At the PET-OMat-S (machine-learned potential) level, a Ca_{Ag} center in chalcopyrite InAgSe2 (1 in 8) shows a substitution energy of -2.74 eV.
According to DFT-HSE06, the (100) face of orthorhombic manganese cobalt aluminum boride Mn2CoAl2B2 (space group Cmmm) (4.3 Å film) has a total magnetic moment per atom of 1.15 Bohr magnetons per atom.
At the DFT-PBEsol level, rhombohedral Au6Cu7 intermetallic (space group R-3m) shows an atomic volume of 14.0 Å^3/atom.
At the DFT-r2SCAN level, ilmenite-type SnMgO3 shows an atomic volume of 11.3 Å^3/atom.
According to LDA+U, a two-dimensional crystal of triclinic CrGe2F6 (space group P-1) (1 layer) has an electron affinity χ of 2.66 eV.
According to optB86b-vdW, a Na_{W} center (14-fold site) in cubic W (space group Pm-3n) (1 in 32) (remark: doubtful: it includes the strain energy of another functional's geometry) has a substitution energy of 4.29 eV.
According to PET-OMat-S (machine-learned potential), a Nb_{U} center in cubic uranium arsenide U3As4 (space group I-43d) (1 in 12) has a substitution energy of 1.19 eV.
According to DFT-r2SCAN, tetragonal NbNaKOF5 (space group P4/nmm) has an E_form of -3.26 eV per atom.
At the v2-sregTM level, the (100) face of orthorhombic Pt4NiGa intermetallic (space group Cmmm) (7.8 Å film) shows a DOS near EF (about ±0.2 eV) of 0.818 states/eV per atom, a spin polarization near EF of -30.92 % and a largest single-site spin moment (m_max) of 0.859 Bohr magnetons.
According to DFT-r2SCAN, a neutral V_{Zr} center in a sheet of ZrSeTe (36-atom cell) has an out-of-plane distance between the outermost atoms of 3.711 angstrom, a mean outward NN displacement Δr around the defect of -0.265 angstrom and a largest host-atom relaxation distance of 2.225 angstrom.
According to MS-B86bl, a neutral V_{Ca} center in tetragonal CaAg2Zn2 intermetallic (space group I4/mmm) (25-atom cell, from the pure elements) (remark: doubtful: it includes the strain energy of another functional's geometry) has an E_f of 2.80 eV.
According to DFT-r2SCAN, the (110) face of cubic yttrium boride YB6 (space group Pm-3m) (5.8 Å film) has a work function of 5.16 eV. Experimentally, YB6 (Pm-3m) has a work function of 2.22 eV (extrapolated to 0 K; increases linearly with temperature, thermionic emission).